| formula | symmetry | case | theory | result |
|---|---|---|---|---|
| OsNbLiSi | F4̄3m | - | DFT (PBEsol) | ΔHf -0.49 eV/atom |
| ordered Mg₀.₂₅Cd₀.₂₅Zn₀.₅Te₀.₇₅S₀.₂₅ | Cm | - | r2SCAN meta-GGA | orientationally averaged effective hole mass (harmonic average) 0.319 m0; Γ-point frequency of the computational cell's topmost phonon branch 312.5 cm-1; energy of mixing ΔE_mix (reference states: MgCdZn₂S₄ and MgCdZn₂Te₄, both in space group P4̄2m) 36.01 meV atom⁻¹ |
| ordered Ba₀.₅Sr₀.₅WO₄ | I4̄m2 | - | HSE06+BSE | binding energy Eb of the lowest-energy direct exciton 2.098 eV; spectral position of the lowest-energy bright exciton 4.420 eV; refractive index n at 589 nm with electron-hole interaction 1.832 |
| ZnAgAu₂ | P4/mmm | under 12 GPa pressure | HSE06 hybrid DFT | density of states within about 0.2 eV of the Fermi energy 0.229 states/eV per atom; average band velocity magnitude at EF 12.61 10⁵ m/s |
| Pb2HgSnS4 | Pmm2 | - | PET-MAD-S 1.6 (machine-learned potential) | lowest zone-centre optic mode frequency (negative when imaginary) -105.5 cm-1 |
| Y₂CaSbN | P4/mmm | - | SG4 | cell volume per atom 21.4 A^3/atom |
| Cu₂SiS₂Se | Imm2 | - | r2SCAN meta-GGA | cell volume per atom 18.5 A^3/atom |
| GaAl3Sb3As | Pmm2 | - | HSE06 hybrid DFT | cell volume per atom 27.6 A^3/atom |
| Sn2PtS3Se3 | Cm | at 3 GPa | rVV10 | cell volume per atom 22.1 A^3/atom |
| ZnAgLaAs₂ | P3m1 | in the LaAgZnP₂ lattice | HSE06 hybrid DFT | calculated minimum direct band gap 1.018 eV |
| Pt₃Re | I4/mmm | - | MACE-MPA-0 (machine-learned potential) | elastic stiffness c44 170.0 GPa; Poisson's ratio from the Hill-averaged bulk and shear moduli 0.320; aggregate compressional wave velocity VP 4.870 km/s; aggregate shear-wave velocity VS 2.504 km/s; Debye temperature ΘD from the average sound velocity 337.3 K |
| AlCuScLi | F4̄3m | in the LiScAuAl lattice | rev-vdW-DF2 | lowest zone-centre optic mode frequency (negative when imaginary) 145.1 cm-1 |